DFT-r2SCAN gives the tetragonal NiPt$_{2}$Fe (1 0 0) surface (I$\bar{4}$m2, #119) (7.4 Å film) an average nearest-neighbour interatomic distance of 2.535 Å, a separation of the film's two opposite outermost atomic planes of 5.629 Å and a smallest interatomic separation of 2.492 Å.

DFT (LDA) gives a Ru-on-Ga substitution ($\mathrm{Ru_{Ga}}$) (site 2 of 2) in monoclinic Ga$_{4}$CaO$_{7}$ (C2/c, #15) (1 in 16) (remark: doubtful: it includes the strain energy of another functional's geometry) a substitution energy of 5.61 eV.

DFT-PBEsol predicts that a S-on-Se substitution ($\mathrm{S_{Se}}$) in tetragonal La$_{5}$CSe$_{4}$ (I4, #79) (1 in 12) has a substitution energy of -0.41 eV.

MACE-MPA-0 (machine-learned potential) predicts that tetragonal ordered Ba$_{0.5}$Sr$_{0.5}$Te (P4/mmm, #123) has a ΔH$_{f}$ of -1.77 eV per atom.